* NbMoPt14 (P4/mmm), neutral Pt vacancy (site 3 of 5), 32-atom cell: PBEsol DOS within ~0.4 eV of EF 1.015 states/eV per atom
* tetragonal GeNi₅S₂ (I4/mmm): r2SCAN DOS within ~0.4 eV of EF 0.574 states/eV per atom
* tetragonal AsB₂P (P4̄m2): MACE-MPA-0 (machine-learned potential) mean atomic volume 12.7 Å³/atom
* orthorhombic ordered Hf₀.₂₅Zr₀.₇₅O₂ (C222), Sc incorporated on the Zr sublattice (site 1 of 2), sublattice concentration 1/12: HSE03 calculated largest energy gap near the Fermi level 4.040 eV, calculated ε(lowest unoccupied) − ε(highest occupied) 1.246 eV, net spin magnetic moment per cell 1 μB, highest spin moment of any atom 0.446 μB